Computed values

When AgMg$_{2}$Ge (P4/mmm) is calculated with r2SCAN, the V$_{zz}$ at the Mg nucleus is -0.24 ×10²¹ V/m², the η$_{Q}$(Mg) is 0.00, the magnitude of C$_{Q}$(Mg) is 1.14 MHz, the highest Mg NQR frequency is 0.341 MHz, the V$_{zz}$ at the Ag nucleus is 2.64 ×10²¹ V/m² and the η$_{Q}$(Ag) is 0.00. We ran r2SCAN on kagome Sn$_{2}$Fe$_{3}$ and found that its V$_{zz}$ at the Fe nucleus is -3.39 ×10²¹ V/m² and its η$_{Q}$(Fe) is 0.36. When Cr$_{5}$GaS$_{8}$ (Cm) is calculated with r2SCAN, the V$_{zz}$ at the Ga nucleus is 0.78 ×10²¹ V/m², the η$_{Q}$(Ga) is 0.16, the magnitude of C$_{Q}$(Ga) is 3.22 MHz and the highest Ga NQR frequency is 1.62 MHz. When HfSc$_{2}$MgS$_{6}$ (R3) is calculated with r2SCAN, the V$_{zz}$ at the Mg nucleus is 0.177 ×10²¹ V/m², the η$_{Q}$(Mg) is 0.00, the magnitude of C$_{Q}$(Mg) is 0.850 MHz, the highest Mg NQR frequency is 0.255 MHz, the V$_{zz}$ at the Hf nucleus is -1.72 ×10²¹ V/m² and the η$_{Q}$(Hf) is 0.00. We ran r2SCAN+rVV10 on NaC$_{10}$NF$_{14}$ (P$\bar{1}$) and found that its V$_{zz}$ at the Na nucleus is 1.22 ×10²¹ V/m², its η$_{Q}$(Na) is 0.15, its magnitude of C$_{Q}$(Na) is 3.07 MHz, its highest Na NQR frequency is 1.54 MHz, its V$_{zz}$ at the N nucleus is -10.8 ×10²¹ V/m² and its η$_{Q}$(N) is 0.95. We ran r2SCAN on Al$_{5}$Sc$_{4}$Ba (P4/mmm) and found that its V$_{zz}$ at the Ba nucleus is -15.8 ×10²¹ V/m², its η$_{Q}$(Ba) is 0.00, its magnitude of C$_{Q}$(Ba) is 90.3 MHz and its highest Ba NQR frequency is 45.2 MHz. We ran r2SCAN+U on double perovskite FeMn$_{2}$SbO$_{6}$ and found that its V$_{zz}$ at the Sb nucleus is 2.22 ×10²¹ V/m², its η$_{Q}$(Sb) is 0.50, its magnitude of C$_{Q}$(Sb) is 29.2 MHz and its highest Sb NQR frequency is 8.39 MHz. We ran r2SCAN+rVV10 on C10H5BrF6O3S (P-1) and found that its V$_{zz}$ at the S nucleus is 7.63 ×10²¹ V/m², its η$_{Q}$(S) is 0.40, its magnitude of C$_{Q}$(S) is 12.8 MHz, its highest S NQR frequency is 6.57 MHz, its V$_{zz}$ at the Br nucleus is 74.3 ×10²¹ V/m² and its η$_{Q}$(Br) is 0.10. When Mg5ZnIn8 (I-4) is calculated with r2SCAN, the V$_{zz}$ at the Zn nucleus is 2.40 ×10²¹ V/m², the η$_{Q}$(Zn) is 0.00, the magnitude of C$_{Q}$(Zn) is 7.09 MHz and the highest Zn NQR frequency is 2.13 MHz. We ran r2SCAN+rVV10 on PaSeBr$_{2}$ (P2$_{1}$/m) and found that its V$_{zz}$ at the Se nucleus is 1.31 ×10²¹ V/m² and its η$_{Q}$(Se) is 0.46. We ran r2SCAN on Ag$_{2}$Pd$_{15}$La$_{2}$ (R$\bar{3}$m) and found that its V$_{zz}$ at the La nucleus is 7.23 ×10²¹ V/m², its η$_{Q}$(La) is 0.00, its magnitude of C$_{Q}$(La) is 36.0 MHz, its highest La NQR frequency is 7.72 MHz, its V$_{zz}$ at the Ag nucleus is 6.29 ×10²¹ V/m² and its η$_{Q}$(Ag) is 0.00. When Fe$_{4}$Ti$_{2}$ZrAs$_{4}$ (Pm) is calculated with r2SCAN, the V$_{zz}$ at the Zr nucleus is -3.90 ×10²¹ V/m², the η$_{Q}$(Zr) is 0.87, the magnitude of C$_{Q}$(Zr) is 16.6 MHz and the highest Zr NQR frequency is 4.48 MHz.